Calculated properties

crystal; symmetry; functional; remark; energy of mixing from CsPbBr3 and CsPbCl3 in the Pm-3m structure [meV/atom]
Br5 Cl1 Cs2 Pb2; #139; r²SCAN; doubtful: the cell and its end members may not have kept one structure; 1.327
Br3 Cl3 Cs2 Pb2; #69; PBE+D3(BJ); doubtful: the cell and its end members may not have kept one structure; 2.717
Br2 Cl1 Cs1 Pb1; #123; GGA-PBEsol; doubtful: the cell and its end members may not have kept one structure; 1.205